DFT results

[r²SCAN] ScInAl2O6 (Pmc21): bulk modulus K = 225 GPa
[r²SCAN] YFe3Co2 (P6/mmm, #191): bulk modulus K = 137 GPa
[r²SCAN+rVV10] Li2Mg22N7F25 (P4/mmm): bulk modulus K = 113 GPa
[r²SCAN] Sc4ZrN5 (Immm, #71): bulk modulus K = 224 GPa
[r²SCAN] KSc4Zr4Nb2C9F2 (R-3m, #166): bulk modulus K = 166 GPa
[r²SCAN] Al2Si6C7O (Pmc2_1, #26): bulk modulus K = 211 GPa
[PBEsol] Y11Ga20TiO48 (F222, #22): bulk modulus K = 169 GPa
[r²SCAN+rVV10] K2HgTe (Fm-3m): bulk modulus K = 19 GPa
[r²SCAN+U] lyonsite-type Li2Ni2Mo3O12: bulk modulus K = 69 GPa
[r²SCAN] Na2LiAl2(PO4)3 (I41/acd): bulk modulus K = 140 GPa
[r²SCAN+rVV10] CsSc9Te12 (P-31m, #162): bulk modulus K = 25 GPa
[r²SCAN] Ta3Si (I-4, #82): bulk modulus K = 220 GPa